Simulation summary

Crystal & Space group & Case & Functional & Remark & Result \\
\hline
Al$_2$CN$_2$O$_2$ & P6$_3$/mmc & - & GGA-PBEsol & - & harmonic mean of the directional hole effective masses 1.385 m0 \\
ordered Ga$_{0.25}$Al$_{0.75}$N & P3m1 & uniaxial strain ∥ [0001]: +2.4% & r2SCAN meta-GGA & - & lowest ω$_{opt}$(Γ) (< 0 if imaginary) 125.6 cm-1; average lattice thermal conductivity at 300 K 149.6 W/mK; lattice thermal conductivity perpendicular to the c axis at 300 K 183.2 W/mK; lattice thermal conductivity in the c direction at 300 K 82.29 W/mK; average lattice thermal conductivity of the isotopically pure crystal at 300 K 155.0 W/mK \\
PbGe & Imm2 & - & r2SCAN meta-GGA & - & lowest ω$_{opt}$(Γ) (< 0 if imaginary) 18.46 cm-1 \\
PdSi$_2$ & I4/mcm & - & TM & - & E$_{form}$ -0.21 eV/atom \\
TiAl3-type Pd$_3$In & - & +2% biaxial (110) strain at constant perpendicular cell length & HSE06 hybrid DFT & - & computed band-gap energy 0.00 eV \\
TiPtS$_2$Se$_2$ & P$\bar{3}$m1 & - & rVV10 & - & E$_{form}$ -0.78 eV/atom \\
NiCo$_5$ & P2/m & using the NiCu$_5$ cell parameters & GGA-PBEsol & without LO-TO splitting & highest-frequency Γ mode without LO–TO splitting 244 cm-1 \\
Ni$_4$MnGe$_3$ & Im$\bar{3}$m & - & PET-OMat-S (machine-learned potential) & not the ground state & V/N 12.5 Å³/atom \\
YPd2In & Fm-3m & - & BLYP & - & E$_{form}$ -0.82 eV/atom \\
CaY$_3$Pt$_4$Zn$_2$ & C2 & - & GAM & - & E$_{form}$ -0.66 eV/atom \\
Ti3MoCuNi & I4/mmm & -1% biaxial strain in the (110) plane & GGA-PBEsol & without LO-TO splitting & highest-frequency Γ mode without LO–TO splitting 299 cm-1 \\
Ti2Bi5S12 & C2/m & - & BEEF-vdW & - & V/N 25.0 Å³/atom \\